Computed values

With r²SCAN+D3(BJ), we obtain for Bi_Ge in ordered Si1.5Ge0.5C (P2) (1-in-4 replacement) a density of states within about 0.4 eV of the Fermi energy of 0.079 states/eV per atom.
With HSE06, we obtain for V_Te^{0} (site 2 of 2) in Ag5BiTe6 (C2/m) (36-atom host supercell) (remark: doubtful: the cells may differ in a second way, such as a distortion that only some of them made, so their differences needn't come from the stated change) a density of states within about 0.4 eV of the Fermi energy of 0.419 states/eV per atom.
With GGA-PBEsol, we obtain for La_Ta in A15 Ta3Sn (1-in-24 replacement) a density of states within about 0.4 eV of the Fermi energy of 0.952 states/eV per atom.
Calculations on Co substituting for Cu in AgCuAl6 (Fm-3m) (1 in 4) with WC yield a density of states within about 0.4 eV of the Fermi energy of 0.402 states/eV per atom.
With LDA, we obtain for Pb3Sn2HgTe6 (Pm) a density of states within about 0.4 eV of the Fermi energy of 0.196 states/eV per atom.
Calculations on Rh_In in CsCl-type PdIn (25% Rh doping) with GGA-PBEsol yield a density of states within about 0.4 eV of the Fermi energy of 0.658 states/eV per atom.
Calculations on ordered Hf0.5Ti0.5Rh3 (P4/mmm) with GGA-PBEsol yield a density of states within about 0.4 eV of the Fermi energy of 0.902 states/eV per atom.
With LDA (VWN), we obtain for EuCa6 (R-3) a density of states within about 0.4 eV of the Fermi energy of 1.698 states/eV per atom, a spin polarization around the Fermi energy of 23.53 % and a highest spin magnetic moment among all atomic sites of 6.879 Bohr magnetons.
With HSE06, we obtain for H_i^{0} in SrPt3Ga2 (P6/mmm) (36-atom host supercell) a density of states within about 0.4 eV of the Fermi energy of 0.229 states/eV per atom.
Calculations on Ga_Si in CaRuPtSi2 (I-4m2) (1-in-10 replacement) with rMS-RPBEl yield a density of states within about 0.4 eV of the Fermi energy of 0.350 states/eV per atom.
With GGA-PBEsol, we obtain for N_i^{0} in Pd6InSb (P-6m2) (24-atom host supercell) a density of states within about 0.4 eV of the Fermi energy of 0.432 states/eV per atom.
Calculations on In substituting for Ge in IrRhGe4 (Fddd) (1 in 16) with HSE06 yield a density of states within about 0.4 eV of the Fermi energy of 0.337 states/eV per atom.
Calculations on Mo substituting for Zr in Hf2ZrFe9 (R-3m) (1 in 4) with GGA-PBEsol yield a density of states within about 0.4 eV of the Fermi energy of 1.118 states/eV per atom, a spin polarization around the Fermi energy of -11.08 %, a total magnetization of the cell of 47.43 Bohr magnetons and a highest spin magnetic moment among all atomic sites of 1.723 Bohr magnetons.
With SOGGA, we obtain for PtAgF4 (Fmmm) a density of states within about 0.4 eV of the Fermi energy of 1.021 states/eV per atom.
Calculations on TaMoCN (P3m1) with LDA yield a density of states within about 0.4 eV of the Fermi energy of 0.333 states/eV per atom.
With vdW-DF-cx, we obtain for Cd_Al in Ba3AlO5 (I4/mcm) (1-in-8 replacement) a density of states within about 0.4 eV of the Fermi energy of 0.876 states/eV per atom.